Computed values

PbSiAs2 (R3m, #160) (+1.5% biaxial strain in the (0001) plane) was studied in DFT-LDA, where its energy relative to the unstrained cell equals 2.082 meV/atom and its mean in-plane stress, positive in tension equals 0.955 GPa.
Within MACE-MPA-0 (machine-learned potential), CoNi2Si6 (cobalt nickel silicide) (Immm, #71) (-1% biaxial strain in the (001) plane) is found to have an energy relative to the unstrained cell of 2.469 meV/atom and a mean in-plane stress, positive in tension of -3.054 GPa.
Within SevenNet-l3i5 (machine-learned potential), InScZnO4 (R3m) (+2% uniaxial strain along [11-20]) is found to have an energy relative to the unstrained cell of 2.082 meV/atom and a uniaxial stress, positive in tension of 2.537 GPa.
Within MACE-MPA-0 (machine-learned potential), Sc2InAlO6 (scandium indium aluminum oxide) (R3, #146) (+1% biaxial strain in the (0001) plane) is found to have an energy relative to the unstrained cell of 2.484 meV/atom and a mean in-plane stress, positive in tension of 3.509 GPa.
SrSnNbTiO6 (F-43m, #216) (-0.75% biaxial strain in the (001) plane) was studied in PET-OMAD-S (machine-learned potential), where its energy relative to the unstrained cell equals 1.683 meV/atom and its mean in-plane stress, positive in tension equals -2.909 GPa.
Within PET-MAD-S 1.6 (machine-learned potential), ScIn3N4 (scandium indium nitride) (P3m1, #156) (-0.8% biaxial strain in the (0001) plane) is found to have an energy relative to the unstrained cell of 1.500 meV/atom and a mean in-plane stress, positive in tension of -1.945 GPa.
TaWC2 (tantalum tungsten carbide) (R-3m, #166) (+1.6% uniaxial strain along [1-100], other dimensions held) was studied in PET-OMat-S (machine-learned potential), where its energy relative to the unstrained cell equals 4.946 meV/atom and its uniaxial stress, positive in tension equals 8.766 GPa.
Within PW91, KLaTi2O6 (potassium lanthanum titanium oxide) (Amm2, #38) (+0.5% biaxial strain in the (001) plane) is found to have an energy relative to the unstrained cell of 0.653 meV/atom and a mean in-plane stress, positive in tension of 1.703 GPa.
AgCuCr2Se4 (silver copper chromium selenide) (Cm, #8) (+2% biaxial strain in the (001) plane) was studied in MACE-MPA-0 (machine-learned potential), where its energy relative to the unstrained cell equals 5.242 meV/atom and its mean in-plane stress, positive in tension equals 2.014 GPa.
SiC4 (R3m, #160) (-1% biaxial strain in the (0001) plane) was studied in GFN1-xTB (tight binding), where its energy relative to the unstrained cell equals 3.598 meV/atom and its mean in-plane stress, positive in tension equals -7.677 GPa.
ZrMoS4 (zirconium molybdenum sulfide) (P-6m2, #187) (+2% biaxial strain in the (0001) plane) was studied in rev-vdW-DF2, where its energy relative to the unstrained cell equals 10.22 meV/atom and its mean in-plane stress, positive in tension equals 4.137 GPa.
Within EAM (force field), the Ag-Al compound Ag3Al5 (P4/mmm, #123) (+3% biaxial strain in the (001) plane, other dimensions held) is found to have an energy relative to the unstrained cell of 17.23 meV/atom and a mean in-plane stress, positive in tension of 4.753 GPa.
Within GGA-PBE, Pb5STe4 (I4/mmm, #139) (+1.5% biaxial strain in the (001) plane) is found to have an energy relative to the unstrained cell of 4.850 meV/atom and a mean in-plane stress, positive in tension of 1.485 GPa.
Fe2CoAl (P4/mmm) (+3% shear strain between [110] and [001]) was studied in EAM (force field) (remark: doubtful: it relaxed to a cell whose proportions differ from the given one's by over 8%), where its energy relative to the unstrained cell equals 3.182 meV/atom and its shear stress equals 2.727 GPa.
Within MEAM (force field), AlN (aluminum nitride) (+1.6% biaxial strain in the (11-20) plane) is found to have an energy relative to the unstrained cell of 5.319 meV/atom and a mean in-plane stress, positive in tension of 5.219 GPa.
AlBNP (P-6m2, #187) (-1% biaxial strain in the (0001) plane) was studied in PBE+D3(BJ), where its energy relative to the unstrained cell equals 5.493 meV/atom and its mean in-plane stress, positive in tension equals -6.374 GPa.